| Crystal | System | Functional | Remark | Fermi level position above the In₀.₅Ga₀.₅As VBM where the stable charge state changes between -2 and -3 [eV] |
|---|---|---|---|---|
| V_Ga near the interface of pseudomorphic In₀.₅Ga₀.₅As on InP(001) | 2.3 Å into the In₀.₅Ga₀.₅As from interface 1, site bonded to 4 As | HISS | one site in one model; the same calculation in HSE06 missed its lab check | 0.71 |